DFT results

GGA-PBE predicts that SnGeSb4Se8 in Cm (+1.5% uniaxial strain along [100]) has a unit-cell parameter a of 13.21 Å, a cell parameter along the b axis of 5.780 Å, a lattice constant c of 11.80 Å, a crystal density of 5.286 g cm⁻³, a mean nearest-neighbor separation of 2.670 Å and a smallest first-neighbour distance of antimony of 2.626 Å. SCAN gives monoclinic Ga₆PAs₂Sb₃ in Pm, #6 (remark: doubtful: it includes the strain energy of another functional's geometry) a heat of formation of -0.2 eV per atom. GGA-PBE predicts that monoclinic ordered Sn₀.₅Ge₀.₅ in C2/m, #12 (biaxially strained by +1.5% in the (010) plane) has a volume of 24 Å³ per atom. GGA-PBEsol gives orthorhombic Fe₂PtNi in Cmmm, #65 (biaxially strained by -1.5% in the (010) plane) (remark: doubtful) a strain energy of 6.722 meV atom⁻¹.